First-principles data

According to GGA-PBEsol, the scandium aluminum nitride Sc2AlN3 [Cm] has a mean distance from the Sc site to its 4 nearest neighbours of 2.105 Å.